Simulation summary

## Li6AsO5Cl [F-43m]
PBE results
remark: doubtful: it includes the strain energy of another functional's geometry
ΔH_f: -1.87 eV per atom